## SrV4O9 [P4/n], temperature: 300
Boltzmann equation in r2SCAN+U results
remark: without scattering by spins
mean lattice thermal conductivity at 300 K by the Boltzmann equation in r2SCAN+U: 7.35 W/(m K)
lattice thermal conductivity in r2SCAN+U at 300 K in the worst direction: 3.61 W/(m K)
ratio of the lattice thermal conductivity in r2SCAN+U at 300 K in the best direction to that in the worst: 2.6

## KMn2FeO6 [#12], temperature: 300
Boltzmann equation in r2SCAN+U results
remark: without scattering by spins
mean lattice thermal conductivity at 300 K by the Boltzmann equation in r2SCAN+U: 10.78 W/(m K)
lattice thermal conductivity in r2SCAN+U at 300 K in the worst direction: 1.73 W/(m K)
ratio of the lattice thermal conductivity in r2SCAN+U at 300 K in the best direction to that in the worst: 8.8